DFT results

r2SCAN+rVV10 gives LiSr2MnH6 (Fm-3m, no. 225) a mean atomic volume of 10.3 Å3/atom.
DFT-r2SCAN gives BaPdF4 (I4/mcm, no. 140) a mean atomic volume of 17.3 Å3/atom.